First-principles data

Q: What does transition-state theory on optB88-vdW//r2SCAN+rVV10 give for the reaction [C6H5N]H* + MoO2Cl2 → [C6H5N]MoO2Cl* + HCl at a full inhibitor layer of aniline (bound by aniline → C6H6N* + H*; 1.4 per nm²), less one molecule per cell, on amorphous SiO<sub>2</sub> after drying, with exposed, strained Si and a free OH coverage of 1.4 per nm² (1.45 nm² slab cell, gas phase at 10 Pa) (remark: not checked against measurements; one patch of a glass that a learned potential made; the slab has a lower form; with estimated vibrations)?
A: The log10 of the site-normalized net reaction rate in s⁻¹ at 250 °C, with competing channels neglected is -6.2, the log10 of the site-normalized net reaction rate in s⁻¹ at 400 °C, with competing channels neglected is -4.9 and the log10 of the site-normalized net reaction rate in s⁻¹ at 550 °C, with competing channels neglected is -4.0.

Task: estimate the transition-state theory on r2SCAN+rVV10 result for the reaction N-H* + Ru(dmbd)(CO)3 → N-Ru(CO)3(dmbd·H)* (Ru(dmbd)(CO)3 = tricarbonyl(2,3-dimethylbutadiene)ruthenium) on amorphous Si<sub>3</sub>N<sub>4</sub> with 4.3 NH<sub>2</sub> and 4.3 NH per 100 Å² of surface (1.16 nm² slab cell, gas phase at 10 Pa) (remark: this method missed its lab check on sticking probabilities; a lower path may exist; its edge-sharing tetrahedra may be unusually reactive; one patch of a glass that a learned potential made; the product can fall back, so it assumes a further step that takes 1 s; the slab has a lower form; with estimated vibrations).
Answer: log10 of the site-normalized net reaction rate in s⁻¹ at 150 °C, with competing channels neglected -19.9, log10 of the site-normalized net reaction rate in s⁻¹ at 250 °C, with competing channels neglected -18.7, log10 of the site-normalized net reaction rate in s⁻¹ at 350 °C, with competing channels neglected -17.8 and log10 of the site-normalized net reaction rate in s⁻¹ at 450 °C, with competing channels neglected -17.2